Calculated properties

tetragonal BaO2 [I4/mmm], +3% uniaxial strain parallel to [110]; HSE06@PBE; theoretical minimum vertical band gap: 3.833 eV
2H-Si, [1-100] axis strained by +2.4%, remaining dimensions unchanged; CHGNet 0.3.0 (machine-learned potential); elastic strain energy: 3.550 meV atom⁻¹; stress along the uniaxial loading direction (positive for tension): 2.095 GPa
monoclinic ordered Mg0.5Zn0.5O [C2/c]; LDA (remark: doubtful: it includes the strain energy of another functional's geometry); E_form: -2.20 eV per atom
monoclinic P4S5 [P21/m]; PBEsol+D3(BJ) (remark: doubtful); mh* (harmonic average over directions): 1.958 m0